First-principles data

Si(OH)₃-NH₂ + H₃PO₄ reaction in water (Si–N bond breaking, silicon nitride cluster model), 3 further explicit waters, etchant at 1 mol/L, associative path by ωB97M-V/C-PCM//B3LYP-D4 (remark: this method missed its lab check; the change with temperature is unreliable; ωB97M-V's Si-N barriers are far below those from measured etch rates) => per-bond log10 TST rate (rate in s⁻¹) for 1 M etchant at T = 80 °C 9.8, per-bond log10 TST rate (rate in s⁻¹) for 1 M etchant at T = 160 °C 9.5
aqueous cleavage of the B-O bond of B(OH)2-OSi(OH)3 (a cluster model of borosilicate glass) by HF with H3PO4, 3 further explicit waters, etchant at 1 mol/L, its parts already together, associative path by r2SCAN-D4/SMD//B3LYP-D4 (remark: this method missed its lab check; the change with temperature is unreliable) => log10(k_Eyring/s⁻¹) per bond at 80 °C with 1 mol/L pre-associated etchant 5.1, log10(k_Eyring/s⁻¹) per bond at 160 °C with 1 mol/L pre-associated etchant 4.4
aqueous oxidation of the Si-Si bond of SiH2(OH)-Si(SiH3)(GeH3)2 (a cluster model of SiGe) by HO2⁻, 3 further explicit waters, etchant at 1 mol/L, multistep oxidation by ωB97M-V/C-PCM//B3LYP-D4 (remark: this method missed its lab check; the change with temperature is unreliable) => per-bond log10 TST rate (rate in s⁻¹) for 1 M etchant at T = 80 °C 8.8
the aqueous cleavage of the Si-O bond of Si(CH(CH3)2)(OH)2-OSiH3 (a cluster model of a low-k film or a silane's monolayer) by F⁻, 3 further explicit waters, etchant at 1 mol/L, associative path by PBE0-D3(BJ)/SMD//B3LYP-D4 (remark: this method missed its lab check; the change with temperature is unreliable) => per-bond log10 TST rate (rate in s⁻¹) for 1 M etchant at T = 80 °C -0.3
HF₂⁻-mediated Si–Si scission of SiH₂(OH)-Si(GeH₃)₃ (a cluster representing SiGe) in aqueous medium, 3 further explicit waters, etchant at 1 mol/L, associative path by PBE0-D3(BJ)/SMD//B3LYP-D4 (remark: this method missed its lab check; the change with temperature is unreliable) => per-bond log10 TST rate (rate in s⁻¹) for 1 M etchant at T = 80 °C 2.3
BF₂-OSi(OH)₃ + H₃PO₄ reaction in water (B–O cleavage, borosilicate glass cluster model), 3 further explicit waters, etchant at 1 mol/L, associative path by r2SCAN-D4/SMD//B3LYP-D4 (remark: this method missed its lab check; the change with temperature is unreliable; rough, as its top isn't a saddle) => per-bond log10 TST rate (rate in s⁻¹) for 1 M etchant at T = 80 °C 2.4, per-bond log10 TST rate (rate in s⁻¹) for 1 M etchant at T = 160 °C 4.5
breaking of the Si-O bond in a cluster model of SiO₂, Si(OSiH₃)F₂-OSiH₃, on reaction with F⁻ in the aqueous phase, 3 further explicit waters, etchant at 1 mol/L, associative path by r2SCAN-D4/SMD//B3LYP-D4 (remark: this method missed its lab check; the change with temperature is unreliable) => per-bond log10 TST rate (rate in s⁻¹) for 1 M etchant at T = 80 °C 6.1
hydrolytic cleavage of the Si-Si bond of SiHF₂-SiH₃ in liquid water (cluster model for Si), 3 further explicit waters, in pure water, associative path by PBE0-D3(BJ)/SMD//B3LYP-D4 (remark: this method missed its lab check; the change with temperature is unreliable) => log₁₀(k_TST/s⁻¹) per bond (pure H₂O, 80 °C) -0.3, log₁₀(k_TST/s⁻¹) per bond (pure H₂O, 160 °C) 0.6
Si-O hydrolysis in Si(NHSiH₃)(OSiH₃)(OH)-OSiH₃ (SiON cluster model, aqueous, H₃PO₄-assisted), 3 further explicit waters, etchant at 1 mol/L, associative path by ωB97M-V/C-PCM//B3LYP-D4 (remark: this method missed its lab check; the change with temperature is unreliable) => per-bond log10 TST rate (rate in s⁻¹) for 1 M etchant at T = 80 °C -3.3, per-bond log10 TST rate (rate in s⁻¹) for 1 M etchant at T = 160 °C -2.5
aqueous cleavage of the Zn-O bond of Zn(OH)(H2O)2-OIn(OH)2(H2O) (a cluster model of an oxide of In, Ga, Zn or Sn, such as IGZO or ITO) by HF with H3O⁺, 3 further explicit waters, etchant at 1 mol/L, its parts already together, a path on which the metal first binds the new group by PBE0-D3(BJ)/SMD//B3LYP-D4 (remark: this method missed its lab check; the change with temperature is unreliable; the metal has fewer neighbors than in many solids, so may react far more easily than its film; the metal may hold too few waters; ωB97M-V's barriers on metals are below measured ones; forms with a further bridge, which can be much lower, were left out) => log10(k_Eyring/s⁻¹) per bond at 80 °C with 1 mol/L pre-associated etchant 7.5
cleavage by aqueous OH⁻ of the Si–N bond in the hydrogen-rich nitride or polysilazane cluster model SiH₂(NH₂)-NHSiH₃, 3 further explicit waters, etchant at 1 mol/L, associative path by r2SCAN-D4/SMD//B3LYP-D4 (remark: this method missed its lab check; the change with temperature is unreliable; ωB97M-V's Si-N barriers are far below those from measured etch rates) => per-bond log10 TST rate (rate in s⁻¹) for 1 M etchant at T = 80 °C 4.6
aqueous reaction of OH⁻ with [B(OH)₃-OSiH₃]⁻ (a cluster representing borosilicate glass) that breaks the B–O bond, 3 further explicit waters, etchant at 1 mol/L, dissociative path by ωB97M-V/C-PCM//B3LYP-D4 (remark: this method missed its lab check; the change with temperature is unreliable; continuum solvation is poor at so high a charge) => per-bond log10 TST rate (rate in s⁻¹) for 1 M etchant at T = 80 °C 2.9